Q: What does DFT-r2SCAN give for tetragonal ThPaSbN2 (I4mm, tetragonal)?
A: The energy spacing of the two uppermost valence bands is 0.00 eV.

Q: What does DFT-r2SCAN give for monoclinic Ag2RhF8 (C2/m, monoclinic)?
A: The principal component of the electric field gradient at the silver site is -14.2 ×10²¹ V/m², the (Vxx − Vyy)/Vzz at the Ag site is 0.99, the principal component of the electric field gradient at the rhodium site is -16.2 ×10²¹ V/m² and the (Vxx − Vyy)/Vzz at the Rh site is 0.69.

Q: What does DFT-r2SCAN give for Hf3Rh5 (Cmmm)?
A: The ρλ product along the least favorable axis is 20.4 ×10⁻¹⁶ Ω m².

Q: What does DFT-r2SCAN give for orthorhombic RbC3O3N7 (Pca2_1, orthorhombic)?
A: The closest O–N contact distance is 1.22 Å, the closest C–N contact distance is 1.30 Å, the distance between nearest nitrogen atoms is 1.33 Å and the closest Rb–O contact distance is 3.03 Å.

Task: estimate the DFT-r2SCAN result for monoclinic Pd8Cu2Sn (C2/m, monoclinic).
Answer: ε″ (interband, 0.5 eV) 82, ε″ (interband, 0.75 eV) 62, ε″ (interband, 1 eV) 45, ε″ (interband, 1.25 eV) 34, ε″ (interband, 1.5 eV) 27 and ε″ (interband, 2 eV) 19

Q: What does r²SCAN+rVV10 give for monoclinic C5H10N2O5 (C2/c, monoclinic)?
A: The N 2p orbital occupancy per atom is 4.2 and the occupied N 2p band center relative to the valence band maximum is -4.47 eV.

Task: estimate the r²SCAN + SOC result for HfFePtAl (F-43m).
Answer: magnetic anisotropy energy density -3.10 MJ/m³ and magnetic anisotropy energy (MAE) -1.2 meV per magnetic atom

Q: What does DFT-r2SCAN give for rhombohedral NaSr3IrO6 (R-3c, rhombohedral)?
A: The effective mass of electrons is 3.60 m_0.

Q: What does r²SCAN + SOC give for orthorhombic Ba(H2Se)(SeH)2 (Pmc2_1, orthorhombic)?
A: The spin splitting of the valence band is 0.00 meV and the magnitude of the conduction-band spin splitting is 0.00 meV.

Q: What does DFT-r2SCAN give for cubic Fe4PdPt (F-43m, cubic) (remark: metallic, and in good metals electrons carry most of the heat)?
A: The Pugh ratio (K/G) is 2.12, the longitudinal speed of sound is 5.26 km/s, the transverse speed of sound is 2.83 km/s, the mean sound speed is 3.16 km/s, the θD is 400 K and the lower limit of lattice thermal conductivity is 1.1 W m-1 K-1.

Task: estimate the DFT-r2SCAN result for hexagonal Sc3Zr3RuBi2 (P-62m, hexagonal).
Answer: E_form -0.50 eV atom⁻¹

Task: estimate the DFT-r2SCAN result for Na3CdF6 (R-3).
Answer: magnetic moment per atom 0.10 μB/atom